[r²SCAN+rVV10] a free-standing (100) film of 4 cation layers cut from antipolar orthorhombic (Pbca) ZrO2, indexed on a 10.1 × 5.3 × 5.1 Å cell, bare (remark: not checked against measurements): effective CN in cation plane 1, numbered from the surface inward and averaged over both faces = 5.4, effective CN in cation plane 2, numbered from the surface inward and averaged over both faces = 6.8
[r²SCAN+rVV10] m-HfO2 (-101) slab in vacuum (P21/c, 8 cation layers), 2 N substituted for 3 O, 1× per 35 Å² surface cell on each side (remark: not checked against measurements): effective CN in cation plane 1, numbered from the surface inward and averaged over both faces = 4.9, effective CN in cation plane 2, numbered from the surface inward and averaged over both faces = 6.3, effective CN in cation plane 3, numbered from the surface inward and averaged over both faces = 6.8, effective CN in cation plane 4, numbered from the surface inward and averaged over both faces = 6.8
[r²SCAN+rVV10] a free-standing (001) film of 6 cation layers cut from monoclinic (P21/c) Hf0.5Zr0.5O2, Hf and Zr in alternate planes, with 1 × (O added as a peroxide) on each face per 27 Å² cell (remark: not checked against measurements): cation layer 1 effective coordination number (layers numbered from the higher-vacuum-level side) = 5.9, cation layer 2 effective coordination number (layers numbered from the higher-vacuum-level side) = 6.6, cation layer 3 effective coordination number (layers numbered from the higher-vacuum-level side) = 6.7, cation layer 4 effective coordination number (layers numbered from the higher-vacuum-level side) = 6.6, cation layer 5 effective coordination number (layers numbered from the higher-vacuum-level side) = 6.4, cation layer 6 effective coordination number (layers numbered from the higher-vacuum-level side) = 5.9